We ran r²SCAN+rVV10 shifted to the HSE06 gap on trigonal Sr2SBr2 [P-3m1] and found that its lowest photon energy with direct absorption coefficient α_dir ≥ 1 μm⁻¹ is 5.00 eV, its calculated absorption edge offset above E_g is 0.45 eV, its lowest photon energy with direct absorption coefficient α_dir ≥ 10 μm⁻¹ is 5.14 eV, its absorption coefficient at 589 nm from direct transitions is 0.00 per μm and its photovoltaic efficiency limit of a 0.5 μm film from direct optical transitions is 0.0 %.
We ran r²SCAN shifted to the HSE06 gap + spin-orbit coupling on orthorhombic C8H24Cl4N2Pb [Cmc2_1] and found that its lowest photon energy with direct absorption coefficient α_dir ≥ 1 μm⁻¹ is 3.05 eV, its calculated absorption edge offset above E_g is 0.01 eV, its lowest photon energy with direct absorption coefficient α_dir ≥ 10 μm⁻¹ is 4.22 eV, its absorption coefficient at 589 nm from direct transitions is 0.00 per μm and its photovoltaic efficiency limit of a 0.5 μm film from direct optical transitions is 3.8 %.